BAs (F-43m) with 6.25% of the B atoms replaced by Cd (2.3×10²¹ cm⁻³), periodic dopants in charge state q = 0, undoped lattice parameters from r2SCAN, w/o SOC by TASK on r²SCAN geometries (remark: the same calculation in HSE06 missed its lab check) → theoretical hole-induced band gap change in the pristine host (jellium model, equal carrier density) 0.039 eV, hole optical effective mass (undoped host, same hole concentration, jellium background) 0.343 m₀, unscreened Drude plasma frequency of the pure host with equivalent jellium-compensated hole doping 3.03 eV
gaseous PF5, name: phosphorus pentafluoride by G0W0@ωB97X-D3(BJ)//ωB97X-D3(BJ) → binding energy of occupied level 7, counted from the highest, with levels of like energy grouped 19.2 eV
α-cristobalite SiO₂(101) surface with 4.9 single silanol groups per nm², C atom (in C6H8Ir; bonded to H, 2 C and Ir; one of 4 alike) of the adsorbed product of the step O-H* + Ir(MeCp)(chd) → O-Ir(chd)* + MeCpH (chd = 1,3-cyclohexadiene), θ = 0.61 nm⁻² by PBEsol ΔSCF on r²SCAN+rVV10 geometries (remark: not checked against measurements; the product may have lower forms) → core-level C 1s binding-energy shift (relative to C bonded to H, 2 C and Ir in gaseous Ir(MeCp)(chd), a mean over 2 such atoms) 0.71 eV
wz-AlN:Li,Hf with 4.17% Li and 8.33% Hf as percentages of all cation sites, no applied stress, one quasirandom Al₄₂Hf₄Li₂N₄₈ supercell, single-domain homogeneous reversal by way of the h-BN-type structure by DFT (PBEsol) (remark: not checked against measurements) → polarization switching barrier 129.1 meV per formula unit, energy of the switched state relative to the initial state, with the dopant sites unchanged 0.1 meV per formula unit, Psp (half the switching charge along c) 126.9 μC cm⁻²
the reaction AlH(dmap)* → AlH* + dmap* on Al/Cu-terminated θ-CuAl2(101), dmap: 1-dimethylamino-2-propoxide by RPBE//rev-vdW-DF2 (remark: the surface itself rearranges; DFT didn't follow the whole path) → Ea from the adsorbed reactant 1.15 eV
B4 zinc monoxide, Zn-site Cu paired with the O vacancy (CuZn–VO), spin state with total moment 1 μB for defect charge +2 and 0 μB for defect charge +1 by DD-r²SCAN (remark: from an extrapolated curve; such barriers missed their lab check, and real ones can be far lower) → classical hole trapping barrier from configuration-coordinate potential energy curves, defect charge +1 before capture 0.44 eV
hydroxylated monoclinic HfO2(-111), with 2.3 terminal OH and 2.3 bridging OH per nm², band of the O-H stretch of OH bonded to Hf (one mode per cell) at the reacting site before the step O-H* + InMe3 → O-InMe2* + CH4, 1.3 nm² cell by rev-vdW-DF2 (remark: such values missed their lab check in r2SCAN+rVV10) → harmonic frequency 3684 cm-1
O₂* → 2 O* on Cl-precovered Ir(111) (7.8 Cl/nm²), simulation cell of 1.03 nm² in the surface plane by r²SCAN+rVV10//rev-vdW-DF2 (remark: not checked against measurements; the layer rearranges into a higher form than its reference, and a lower one may exist; the search may have missed a lower arrangement of the layer) → energy change of the surface reaction, each species adsorbed on its own -1.54 eV
hydroxylated hexagonal La2O3(0001), with 10.0 OH per nm², surface O atom (bonded to 2 H and 2 La; donating 2 H bonds to O; 0.3 Å above the adsorbate-free surface's top heavy atom) beside intact adsorbed hexafluoroacetylacetone (enol), coverage 0.83 per nm² by r²SCAN on r²SCAN+rVV10 geometries (remark: one of several forms of this termination; the surface is metastable, as it has a lower form; a bond of the surface opens) → initial-state Bader charge of O (no core hole) -1.36 e
aqueous conversion of [Ce(C9H6NO)(H2O)6]²⁺ (square antiprismatic, doublet, ligand bound by 1 phenolic O and 1 ring N) to [Ce(C9H6NO)(H2O)8]²⁺ (tricapped trigonal prismatic, doublet, ligand bound by 1 phenolic O), balanced by liquid water; ligand, in any protonation state: 8-hydroxyquinolinate by LC-ωPBE-D3(BJ)/SMD//B3LYP-D4 with no outer waters (remark: not checked against measurements) → standard free energy change ΔG° at 25 °C 32.2 kJ mol⁻¹
amorphous In-Ga oxide (In:Ga = 1:5), O atom (bonded to 4 Ga; 2.75 Å from the defect) at an O vacancy holding one H (charge +1; as H on metal; the missing O was bonded to 1 In and 2 Ga; nearest metals Ga at 1.6 Å, In at 2.3 Å, Ga at 2.7 Å, Ga at 2.9 Å and Ga at 3.2 Å) by HSE06 on r²SCAN geometries (remark: such values missed their lab check; a learned potential made the glass; includes a lasting rearrangement of the glass) → electric quadrupole coupling constant C_Q of the O-17 nucleus -3.34 MHz
amorphous indium gallium zinc oxide with an atomic ratio of In:Ga:Zn = 1:1:2, O atom (of those within 4 Å) whose 1s level changes most at an O vacancy (charge +2) by HSE06 on r²SCAN geometries (remark: such values missed their lab check; a learned potential made the glass; some sites aren't minima in HSE06; most sites include a lasting rearrangement of the glass) → mean magnitude of the ¹⁷O quadrupolar coupling constant C_Q over 35 sites 3.49 MHz, smallest absolute ¹⁷O quadrupole coupling constant C_Q among 35 sites 1.66 MHz, highest absolute value of C_Q(¹⁷O) across 35 sites 6.71 MHz, SD (1σ) of abs(C_Q) for ¹⁷O over 35 sites 1.36 MHz, average magnitude of C_Q = e²qQ/h for ¹⁷O over the 3 sites with a bonding environment of 1 Ga and 2 Zn 4.65 MHz, average magnitude of C_Q = e²qQ/h for ¹⁷O over the 5 sites with a bonding environment of 1 Ga and 3 Zn 2.64 MHz
amorphous Si₃N₄ surface terminated with 4.3 NH₂ and 4.3 NH per nm², etch step (*N)2(*NH)SiF + HF(g) + NH3(g) → (*N)2SiF2 + *NH2 + NH3(g) (HF breaking the Si-N back bond (to *NH), with NH3 as the proton's relay), at the Si atom initially bonded to one F (1.61 Å) and three N (1.70, 1.78, 1.82 Å), 1.70 Å bond cleaved, 1.16 nm² surface cell by RPBE//r²SCAN+rVV10 (remark: not checked against measurements; its edge-sharing tetrahedra may be unusually reactive; one patch of a glass that a learned potential made; one site of one small amorphous model; other bonds change too; the surface is metastable, as it has a lower form) → overall reaction energy (isolated reactants to isolated products) 1.71 eV, reaction energy from separated reactants to adsorbed products 1.81 eV, desorption energy of the gas-phase product -0.10 eV
NH3 on S's site in free-standing monolayer 2H-WS2 by hybrid DFT (HSE06) (remark: the same atoms are lower as another defect; a lower bound, as the guest's own compounds aren't counted; not checked against measurements) → E_f(q=0) under W-rich conditions with N and H from N₂ and H₂ gas, respectively 0.88 eV, E_f(q=0) under S-rich conditions with N and H from N₂ and H₂ gas, respectively 2.25 eV
gaseous WF6(thf), name: hexafluoro(tetrahydrofuran)tungsten by binary-encounter-Bethe (BEB) theory on G0W0 levels//ωB97X-D3(BJ) (remark: not checked against measurements) → total ionisation cross section σ_ion for 100 eV electrons 22.9 Å², total ionisation cross section σ_ion for 200 eV electrons 20.0 Å², total ionisation cross section σ_ion for 500 eV electrons 12.8 Å², total ionisation cross section σ_ion for 1000 eV electrons 8.01 Å²
step in which adsorbed Rh(CH₂CHCHCH₂) and adsorbed O react to give adsorbed Rh(CH₂CHCHCH) and adsorbed OH on Rh(100) by harmonic transition-state theory on rev-vdW-DF2 (remark: this method missed its lab check on barriers) → log10 of the forward rate constant in s⁻¹ at 200 °C, per site at unit coverages 0.6, log10 of the forward rate constant in s⁻¹ at 300 °C, per site at unit coverages 2.7, log10 of the forward rate constant in s⁻¹ at 400 °C, per site at unit coverages 4.1, log10(k_rev/s⁻¹) at 300 °C, per site at unit coverages 1.8